First-principles data

Within PBE, TiN-gated GaN with a 10-monolayer nitride barrier (layer sequence 8×Al, 2×Ga) and In in channel monolayer 5 at strain ε = −1% (remark: planes in order from the GaN) is found to have a least buckling of a nitride plane of 0.59 Å and a depth of the electron gas of 10.2 Å.
Within LDA, AlN/GaN gated with NbC (strain = −2%, barrier thickness = 11 ML, In in channel layer no. 3) (remark: planes in order from the GaN) is found to have a least buckling of a nitride plane of 0.58 Å and a depth of the electron gas of 5.61 Å.
Within PBE, −2%-strained GaN heterostructure with two AlN monolayers and then four GaN/AlN monolayer pairs, a top layer of HfN and indium in plane 4 of the channel (remark: planes in order from the GaN) is found to have a least buckling of a nitride plane of 0.61 Å, a depth of the electron gas of 8.14 Å and a subband splitting of 1.05 eV.